Computed values

Crystal, System, Theory, Zn-F distance at the transition state (a bond that the reaction forms) [Å], "Transition-state O-H distance, shorter of the two bonds made [Å]", "O-H bond length at the saddle point, longer of two new bonds [Å]", Scissile F–H bond length in the transition structure [Å], Scissile O–H bond length in the transition structure [Å], Scissile O–Zn bond length in the transition structure [Å]
"hydroxylated wurtzite ZnO(10-10), with 3.0 terminal OH, 3.0 bridging OH and 3.0 H2O per nm²", "etch step *Zn + *OH + HF(g) + H2O(g) → *Zn-F + H2O(g) + H2O(g) (HF turning OH into H2O, with H2O as the proton's relay), 1.34 nm² cell", r²SCAN+rVV10, 2.62, 1.21, 1.34, 1.04, 1.19, 2.01